First-principles data

Bi4S4ICl3 in P3m1 was studied in vdW-DF3-opt2 (remark: doubtful: it includes the strain energy of another functional's geometry), where its energy relative to the composition-weighted average of BiSCl and BiSI in their P3m1 forms equals 5.382 meV atom⁻¹.